Computed values

Q: What does r²SCAN give for an O atom (bonded to 2 In and 1 Ga; 2.60 Å from the defect) at an O vacancy holding two H (charge 0; as two H on metals; the missing O was bonded to 3 In and 1 Ga; nearest metals In at 1.9 Å, In at 2.1 Å, Ga at 2.4 Å, In at 2.5 Å and In at 3.9 Å) in amorphous In-Ga oxide (In:Ga = 1:1) (remark: not checked against measurements; a learned potential made the glass; with the core hole its sign may differ)?
A: The O 1s binding energy shift without final-state effects, relative to the O average in the defect-free film is -0.14 eV and the ΔE_B(O 1s, initial state) with respect to the same site in the defect-free cell is -0.25 eV.